1. SiH4/a-HfO2 with 6.7 surface OH groups per nm², associative (non-dissociative) adsorption at 0.84 nm⁻²: HSE06-D3//r²SCAN+rVV10 (remark: not checked against measurements; one small patch, and a learned potential made the glass) adsorption energy (negative if bound) -0.51 eV
2. pair of neutral He and Nb atoms in vacuum, vs. Ecm, classical scattering on the repulsive part of V(r), lowest state found: scalar-relativistic CCSD(T) (remark: not checked against measurements) momentum-transfer cross section (at 100 eV) 1.62 Å², momentum-transfer cross section (at 300 eV) 0.814 Å², momentum-transfer cross section (at 1000 eV) 0.320 Å², momentum-transfer cross section (at 3000 eV) 0.110 Å²
3. clean (111) surface of rhodium, Si atom (in C4H13NSi2; bonded to N and C, and to 3 Rh of the surface) of reacted SiMe3(NHSiMe3) (split into C4H13NSi2 (on Rh) and 2 × CH3 (on Rh)), coverage = 1.01/nm2: r²SCAN ΔSCF on r²SCAN+rVV10 geometries (remark: not checked against measurements; other products may be lower) core-level Si 2p3/2 binding-energy shift (relative to Si bonded to N and 3 C in gaseous SiMe3(NHSiMe3), after adding the adsorbate-free surface's work function) -0.73 eV, initial-state part of the Si 2p3/2 shift (relative to Si bonded to N and 3 C in gaseous SiMe3(NHSiMe3), after adding the adsorbate-free surface's work function) 2.24 eV, final-state (screening) part of the Si 2p3/2 shift (relative to Si bonded to N and 3 C in gaseous SiMe3(NHSiMe3), after adding the adsorbate-free surface's work function) -2.97 eV
4. α-cristobalite SiO2(101) with 4.9 single silanols per nm², C atom (in C16H41N4Nb; bonded to 2 H, N and C; C-N 1.50 Å, C-C 1.51 Å) of reacted Nb(NtBu)(NEt2)3 (turned into C16H41N4Nb (with H2 from the slab, on O)), coverage 0.61 per nm²: r²SCAN ΔSCF on r²SCAN+rVV10 geometries (remark: its lab check passed, but had no case like this; other products may be lower) core-level C 1s binding energy (from the vacuum level of the adsorbate-free surface, calibrated to one measured line) 290.84 eV
5. one Li atom on a free-standing trigonal-prismatic (1H) NbS2 monolayer missing one S atom from its upper face, transition state for permeation through the layer: rev-vdW-DF2 deformation energy of the sheet 3.04 eV
6. gas-phase reaction HCl + SiH(OSiH3)3 → H2 + SiCl(OSiH3)3, second reactant: a molecular model of a hydride; surface modeled: silica: transition-state theory with Eckart tunneling on ωB97M-V//ωB97X-D3(BJ) (remark: not checked against measurements) log10 of the rate constant in cm³ molecule⁻¹ s⁻¹ (100 °C, high-pressure limit) -32.4, log10 of the rate constant in cm³ molecule⁻¹ s⁻¹ (200 °C, high-pressure limit) -28.4, log10 of the rate constant in cm³ molecule⁻¹ s⁻¹ (300 °C, high-pressure limit) -25.7, log10 of the rate constant in cm³ molecule⁻¹ s⁻¹ (400 °C, high-pressure limit) -23.7
7. VAl3 in I4/mmm, (213) slab, outer planes as cut: Al/Al/V/Al at depths of 0.0/0.4/0.7/1.1 Å, axes: 3.8 × 3.8 × 8.3 Å: optB88-vdW//rev-vdW-DF2 (remark: not checked against measurements) surface energy (at mid-range chemical potentials) 1.67 J/m²
8. bare tungsten(110), HfI4 adsorbed on a full inhibitor layer of acetylacetone (enol) (bound by Hacac → C5H7O2* + ½ H2; 2.7 per nm²), 1.48 nm² of surface per supercell: transition-state theory on r²SCAN+rVV10 (remark: not checked against measurements; with estimated vibrations) log10 of the rate constant of molecular desorption in s⁻¹ (150 °C) 12.3